| compound | symmetry | case | method | LTC in the direction of easiest heat flow at 800 K from the phonon Boltzmann equation at the r2SCAN level [W/(m·K)] | isotropic average of the lattice thermal conductivity tensor at 800 K without isotopic disorder (phonon Boltzmann equation, r2SCAN meta-GGA) [W/(m·K)] | relative weight of four-phonon processes in the scattering of heat-conducting phonons at 800 K (r2SCAN Boltzmann transport) [%] | Λ50 at 800 K (phonon BTE, r2SCAN) [nm] | r2SCAN phonon thermal conductivity in the a direction at 800 K from Boltzmann transport theory [W/(m·K)] | lattice thermal conductivity along the b axis at 800 K (BTE, r2SCAN) [W/(m·K)] |
|---|---|---|---|---|---|---|---|---|---|
| osarsite (OsAsS) | P21/c | temperature: 800 | r2SCAN+rVV10 | 15.54 | 13.73 | 3.8 | 50.9 | 13.40 | 12.36 |